Computed values

Al1 N1, Mg–H defect pair (Mg_Al–H_i), net spin 1 μB at charge +1 and 0 μB at charge 0 / r2SCAN + one-dimensional multiphonon theory with HSE06 coupling (remark: one charge would lose its carrier to a band; such values missed their lab check badly, and real capture can be far faster) / direct multiphonon capture cross-section at 300 K (hole capture at charge 0): 3.5e-18 cm²
monoclinic ZrO2, C-for-O substitution (C_O), on the O site with 3 Zr neighbours at a mean 2.09 Å, net spin 1 μB at charge +1 and 0 μB at charge 0, in a metastable form at charge 0 / DD-r2SCAN + one-dimensional multiphonon theory with HSE06 coupling (remark: one charge is never the lowest (negative U); other routes probably dominate; depends on where the coupling is taken; such values missed their lab check badly, and real capture can be far faster) / direct multiphonon capture cross-section at 300 K (electron capture at charge +1): 2.7e-18 cm²
β-Si3N4 (space group P63/m, #176), Ge–H defect pair (Ge_Si–H_i), net spin 1 μB at charge -2 and 0 μB at charge -3, in a metastable form at charge -2 / r2SCAN + one-dimensional multiphonon theory with HSE06 coupling (remark: it has rearranged away from the named sites; one charge is never the lowest (negative U); the pair isn't bound at some charges; the repulsion is overstated; such values missed their lab check badly, and real capture can be far faster) / direct multiphonon capture cross-section at 300 K (electron capture at charge -2): 9.5e-21 cm²
4H-SiC, interstitial Ru atom (Ru_i), net spin 1 μB at charge +1 and 0 μB at charge 0, in a metastable form at charge +1 / DD-r2SCAN + one-dimensional multiphonon theory with HSE06 coupling (remark: one charge is never the lowest (negative U); from an extrapolated curve; other routes probably dominate; depends on where the coupling is taken; such values missed their lab check badly, and real capture can be far faster) / direct multiphonon capture cross-section at 300 K (hole capture at charge 0): 9.3e-22 cm²